First-principles data

Task: estimate the RPBE result for a silicon dangling bond with two O back-bonds and one Si back-bond near the SiO2/Si(110) interface (1.4 Å into the amorphous SiO2 from interface 1, total charge 0, reaction: Si-H + HCl → Si-Cl + H2) (remark: one path at one site in one model; the products have a lower arrangement; not checked against measurements).
Answer: final-state energy minus the summed energies of the separate neutral passivated site and gas-phase HCl molecule 0.84 eV

Q: What does r²SCAN give for Ta_i in CDO (SiCOH), CH3/Si = 2/3 (total cell charge +2, mean over cells of the lowest-energy site) (remark: this method missed its lab check; the glass is a bond-switching model)?
A: The minimum interatomic distance to Ta is 1.72 Å.

Task: estimate the r2SCAN on r2SCAN+rVV10 geometries result for a surface Ge atom (bonded to H and 2 Ge, and to Zn of the adsorbate; 1.4 Å below the adsorbate-free surface's top heavy atom) beside reacted ZnEt2 (split into C2H5Zn (on Ge and O) and C2H5 (on Si)) on Si0.5Ge0.5(100), with OH on each dimer's Si and H on its Ge, on alternate sides of the row (coverage 0.82 per nm²) (remark: one random arrangement of the alloy; other products may be lower).
Answer: ground-state q_Bader(Ge) 0.15 e and Bader atomic charge q(Ge) in the core-hole final state, hole charge counted -0.07 e

Task: estimate the HSE result for La-W co-doped m-ZrO2 (P21/c), 12.5 cat% La and 6.25 cat% W (no applied stress, one SQS realization with cell contents Zr26La4W2O64) (remark: not checked against measurements; the monoclinic phase is strongly distorted).
Answer: average high-frequency dielectric constant ε_∞ 4.49

Task: estimate the detailed balance with unit sticking on optB88-vdW//rev-vdW-DF2 result for Ni(CO)4* on Al-terminated Ni2Al3(10-11) (remark: the same calculation in rev-vdW-DF2 missed its lab check on binding energies).
Answer: base-10 logarithm of the desorption rate constant in s⁻¹ at 200 °C -5.7, base-10 logarithm of the desorption rate constant in s⁻¹ at 300 °C -1.4 and base-10 logarithm of the desorption rate constant in s⁻¹ at 400 °C 1.7

Task: estimate the r2SCAN+rVV10 result for Al-doped polar orthorhombic HfO2 (Pca2₁) with Al on 12.5% of cation sites and charge-compensating vacancies on 3.12% of O sites ((111)-oriented film at -2% biaxial strain, single Hf28Al4O62 special quasirandom structure, lowest unconstrained polarization-switching path found for 32 formula units) (remark: not checked against measurements; a more distorted form of the stress-free polar phase is lower; the path passes a structure below both polar states; the saddle is unconfirmed; its saddle is one of uniform reversal).
Answer: switching barrier E_b 0.5 meV per formula unit

Q: What does HSE06 on r2SCAN geometries give for an O atom (bonded to 2 Ga and 1 Zn at 1.82 to 2.05 Å) in a-In–Ga–Zn–O with cation ratio In:Ga:Zn = 1:3:6 (defect-free, melt-quenched sample 7) (remark: such values missed their lab check; a learned potential made the glass)?
A: The ¹⁷O C_Q is 5.60 MHz.

Q: What does RPBE ΔSCF on r2SCAN+rVV10 geometries give for a C atom (in CH3O; bonded to 3 H and O) of the adsorbed product of the step MeOH → OMe* + H* (MeOH dissociates at a bond to H) on O-covered W(110) (0.50 ML, threefold sites, 2×1) (θ = 0.88 nm⁻²) (remark: its lab check passed, but had no case like this; the product may have lower forms)?
A: The C 1s core-level binding energy relative to E_F (calibrated against one experimental peak) is 286.10 eV.

Q: What does r2SCAN+rVV10 give for a shorted capacitor of wurtzite Al0.67Sc0.33N (0001) between Ti-ended TiN(111) electrodes (8 cation planes thick, ordered alloy with zigzag chains of the rarer cation, rock-salt TiN strained to fit the film, abrupt single-domain model, polarized from bottom to top, with one N vacancy in the layer of cation plane 7 from the bottom, one per 55 Å², neutral cell, planes counted from the interface that the polarization points away from) (remark: not checked against measurements; the electrode is strained by up to 5.6%)?
A: The g(E_F) for cation layer 1 is 0.049 per eV per cation, the g(E_F) for cation layer 2 is 0.0073 per eV per cation, the g(E_F) for cation layer 3 is 0.00075 per eV per cation, the g(E_F) for cation layer 4 is 0.00013 per eV per cation, the g(E_F) for cation layer 5 is 0.00017 per eV per cation and the g(E_F) for cation layer 6 is 0.0014 per eV per cation.

Task: estimate the DD-PBE0 on HSE06 geometries result for a Rh_Al center in corundum (Al2O3) (charge -2, spin 1, about C3 symmetry, nucleus: Al with 6 O at 1.78 to 2.00 Å, 3.59 Å from the atom with the most spin, mean of 3 alike) (remark: the isotropic part lacks core polarization).
Answer: ²⁷Al Fermi contact coupling A_iso 1.09 MHz and axial part b of the aluminum-27 hyperfine interaction (A∥ = A_iso + 2b) 0.40 MHz

Task: estimate the optB88-vdW//rev-vdW-DF2 result for the reaction BH2OC(CF3)(CHC(CF3)(O))* → BHOC(CF3)(CHC(CF3)(O))* + H* on Rh(211) (remark: the same calculation in rev-vdW-DF2 missed its lab check; a lower, chelated state may have been missed).
Answer: intrinsic activation energy of the surface step, from the adsorbed reactant 0.23 eV

Task: estimate the r2SCAN on HSE06 geometries result for the C_O-Y_Hf complex in monoclinic HfO2 (space group No. 14) (charge +2, spin 1/2, on the O site with 3 Hf at a mean 2.08 Å, about C1 symmetry, nucleus: C with 2 O at 1.37 to 1.41 Å, 2 Hf at 2.30 to 2.52 Å and 1 Y at 2.66 Å, part of the defect and with the most spin).
Answer: net spin within the atom's Voronoi cell 0.538 electrons

Task: estimate the r²SCAN result for an O atom (bonded to 2 In and 2 Zn; 3.64 Å from the defect) at interstitial H (charge +1; as a hydroxyl; nearest metals Zn at 2.4 Å, Zn at 2.5 Å, In at 2.5 Å, Ga at 2.7 Å and In at 2.7 Å) in a-In–Ga–Zn–O with cation ratio In:Ga:Zn = 2:1:3 (remark: not checked against measurements; a learned potential made the glass; includes a lasting rearrangement of the glass; without the cell's charged background, about 0.2 eV higher per unit of positive charge; with the core hole its sign may differ).
Answer: initial-state O 1s core-level binding energy shift relative to the O average in the defect-free film 0.04 eV and initial-state contribution to the O 1s binding energy shift, referenced to the same atom with no defect present 0.38 eV

Q: What does GGA-PBEsol give for Fe (space group No. 229) (fully relaxed (112)[11-1] shear deformation)?
A: The μ_tot per 1-atom cell (shear strain γ = 17.5%) is 2.19 μ_B and the μ_tot per 1-atom cell (shear strain γ = 21%) is 2.19 μ_B.

Task: estimate the LDA result for (Li, Y)-codoped w-ZnO with Li on 8.33% and Y on 8.33% of cation sites (cell relaxed to zero stress, single Zn40Li4Y4O48 SQS, all units switched together via the layered hexagonal phase) (remark: the same calculation in r2SCAN+rVV10 missed its lab check; real films switch at far lower fields).
Answer: homogeneous-switching coercive field from the path's steepest slope, forward 11.6 MV/cm and ideal coercive field from the steepest point of the switching energy profile, backward 12.4 MV/cm

Q: What does GGA-PBEsol give for Mg randomly substituted for Ti in TiSi2 (space group No. 70) (defect-to-lattice-site ratio 11.9:100, corresponding to 36% of the titanium positions)?
A: The r.m.s. atomic displacement √⟨u²⟩ relative to the lattice sites is 0.11 Å and the maximum principal strain relative to the perfect crystal at equal volume, in any cell, ±2 percentage points is 1.0 %.

Q: What does r2SCAN-D4/SMD//B3LYP-D4 with no outer waters and a literature proton hydration energy give for H⁺ release from [In(C2H3N3)2(H2O)4]³⁺ to form [In(C2H3N3)2(OH)(H2O)3]²⁺ in aqueous solution (ligand, in any protonation state: 1,2,4-triazole) (remark: the same calculation in ωB97M-V/SMD missed its lab check; the method's mean absolute error on like measurements is 4.0 log units)?
A: The acidity constant pK_a at 25 °C is 0.1.

Task: estimate the r²SCAN result for a Zn atom (bonded to 4 O; 3.48 Å from the defect) at an O vacancy holding one H (charge -1; as H on metal; the missing O was bonded to 1 Ga and 2 Zn; nearest metals Zn at 1.6 Å, Ga at 1.7 Å, Zn at 2.1 Å, Zn at 3.2 Å and Ga at 3.3 Å) in a-In–Ga–Zn–O with cation ratio In:Ga:Zn = 1:1:2 (remark: such values missed their lab check; a learned potential made the glass; it may ionize in a larger cell; metals trap two of the electrons, and in HSE06 such forms are almost never as stable as charge +1).
Answer: ⁶⁷Zn NQCC (C_Q) 13.8 MHz and quadrupolar asymmetry 0.82

Q: What does r²SCAN give for an O atom (bonded to 3 In; 3.35 Å from the defect) at interstitial H (charge +1; as a hydroxyl; nearest metals In at 2.5 Å, In at 2.6 Å, In at 2.6 Å, In at 3.0 Å and In at 3.4 Å) in amorphous In2O3 (remark: such values missed their lab check; a learned potential made the glass)?
A: The ¹⁷O C_Q is 6.02 MHz and the quadrupolar asymmetry is 0.22.

Task: estimate the r2SCAN on r2SCAN+rVV10 geometries result for a surface O atom (bonded to H and Al; accepting an H bond from N, donating an H bond to O; level with the adsorbate-free surface's top heavy atom) beside reacted HNMe2 (turned into C2H8N (with H from the slab, with no bond to the surface)) on AlN(0001) with its top Al layer fully capped by OH and H2O in a 3:1 ratio (θ = 1.00 nm⁻²) (remark: the slab has an unscreened polarization field; the surface is metastable, as it has a lower form; other products may be lower).
Answer: ground-state q_Bader(O) -1.48 e and Bader atomic charge q(O) in the core-hole final state, hole charge counted -0.88 e

Q: What does transition-state theory with Eckart tunneling on PBE0-D3(BJ)//ωB97X-D3(BJ) give for the gas-phase reaction (EtCp)Rh(CO)₂ + PH3 → Rh(PH2)(CO)2 + EtCpH (EtCpH: 1-ethylcyclopentadiene) (remark: the same calculation in ωB97M-V missed its lab check on rates)?
A: The log10 of the high-pressure-limit rate constant (cm³ molecule⁻¹ s⁻¹) at 100 °C is -25.9, the log10 of the high-pressure-limit rate constant (cm³ molecule⁻¹ s⁻¹) at 200 °C is -22.1, the log10 of the high-pressure-limit rate constant (cm³ molecule⁻¹ s⁻¹) at 300 °C is -20.4 and the log10 of the high-pressure-limit rate constant (cm³ molecule⁻¹ s⁻¹) at 400 °C is -19.3.

Q: What does PBEsol on r2SCAN+rVV10 geometries give for a vacuum-separated ZrO2 (111) slab containing 5 cation planes and constructed from the cubic structure (space group Fm-3m) (2 H2O adsorbed on each surface per 45 Å² cell) (remark: not checked against measurements; the film left that phase as it relaxed, and what it became depends on the search)?
A: The slab energy in excess of the bulk crystal and free H2O at 0 K, divided by the total area of both surfaces is 0.017 J m-2 and the excess energy over the bulk monoclinic (P21/c) polymorph and free H2O molecules at 0 K is 148.1 meV per cation.

Q: What does rev-vdW-DF2 give for the F adatom on the mixed Ni/Si-terminated NiSi(010) surface (axes b < a < c, 1.7 F atoms/nm², most stable site)?
A: The maximum relaxation distance of any host atom is 0.09 Å and the host deformation energy is 0.07 eV.

Task: estimate the r2SCAN+rVV10 result for zinc blende Al0.67Sc0.33N with Ca on 2.08% of the cation sites and Si on 2.08% of the cation sites (stress-free, one quasi-random Al30Sc16SiCaN48 cell).
Answer: mean Al charge state from Bader partitioning, positive for electron loss 2.48 e, mean Sc charge state from Bader partitioning, positive for electron loss 1.86 e, mean Ca charge state from Bader partitioning, positive for electron loss 1.41 e, mean Si charge state from Bader partitioning, positive for electron loss 3.12 e and mean N charge state from Bader partitioning, positive for electron loss -2.27 e